Simulation summary

- zinc-blende cadmium selenide (F-43m): GGA-PBE volumetric mass density 5.328 g/cm^3, ⟨dNN⟩ 2.686 Å, lattice parameter a 6.202 Å, ⟨dNN⟩ (Se site, 4-fold coordination) 2.686 Å; vs measured: density 5.66 g/cm³ (zinc blende), a = 6.05 Å (cubic, 300 K)
- Nb3WO8 (Cmmm): r²SCAN volumetric mass density 7.032 g/cm^3, ⟨dNN⟩ 1.997 Å, lattice parameter a 6.981 Å, cell length b 7.014 Å, cell parameter along the c axis 5.696 Å, ⟨dNN⟩ (W site, 6-fold coordination) 1.990 Å
- Ba2PVO6 (P4/mmm): GGA-PBE volumetric mass density 6.129 g/cm^3, ⟨dNN⟩ 2.039 Å, lattice parameter a 3.939 Å, cell parameter along the c axis 7.901 Å, ⟨dNN⟩ (P site, 6-fold coordination) 1.870 Å
- niobium tungsten vanadium silicide (NbWV2Si4) (Pmm2): GGA-PBEsol volumetric mass density 7.287 g/cm^3, ⟨dNN⟩ 2.546 Å, lattice parameter a 3.066 Å, cell length b 7.802 Å, cell parameter along the c axis 4.677 Å, ⟨dNN⟩ (W site, 12-fold coordination) 2.719 Å
- Re2B (I4/mcm): LDA volumetric mass density 18.99 g/cm^3, ⟨dNN⟩ 2.305 Å, lattice parameter a 5.447 Å, cell parameter along the c axis 4.518 Å, ⟨dNN⟩ (Re site, 15-fold coordination) 2.675 Å
- CdLaScO4 (I4mm): r²SCAN volumetric mass density 5.877 g/cm^3, ⟨dNN⟩ 2.029 Å, lattice parameter a 4.140 Å, cell parameter along the c axis 11.88 Å, ⟨dNN⟩ (Cd site, 5-fold coordination) 2.170 Å
- strontium hafnium titanium oxide (Sr2HfTiO6) (P4/mmm): GGA-PBEsol volumetric mass density 6.437 g/cm^3, ⟨dNN⟩ 2.130 Å, lattice parameter a 4.015 Å, cell parameter along the c axis 7.962 Å, ⟨dNN⟩ (Sr site, 12-fold coordination) 2.832 Å
- TiGe2TaO6 (Fm-3m): GGA-PBEsol volumetric mass density 6.511 g/cm^3, ⟨dNN⟩ 2.110 Å, lattice parameter a 7.827 Å, ⟨dNN⟩ (Ti site, 6-fold coordination) 1.941 Å
- rubidium gallium niobium fluoride (Rb4GaNbF12) (P-3m1): GGA-PBEsol volumetric mass density 3.833 g/cm^3, ⟨dNN⟩ 2.096 Å, lattice parameter a 5.951 Å, cell parameter along the c axis 10.35 Å, ⟨dNN⟩ (Nb site, 6-fold coordination) 1.904 Å
- intermetallic NbPt2Ti3 (Pmc21): LDA volumetric mass density 11.12 g/cm^3, ⟨dNN⟩ 2.640 Å, lattice parameter a 4.422 Å, cell length b 8.272 Å, cell parameter along the c axis 5.118 Å, average distance from the Ti site to its first coordination shell 2.739 Å
- Cs2ReCl6 (Fm-3m): GGA-PBEsol volumetric mass density 4.145 g/cm^3, ⟨dNN⟩ 2.635 Å, lattice parameter a 10.21 Å, ⟨dNN⟩ (Cs site, 12-fold coordination) 3.616 Å; vs measured: a = 10.26 Å (K2PtCl6 type)
- samarium oxide (SmO) (F-43m), under an applied pressure of 12 GPa: GGA-PBE volumetric mass density 7.680 g/cm^3, ⟨dNN⟩ 2.269 Å, shortest interatomic distance involving Sm 2.269 Å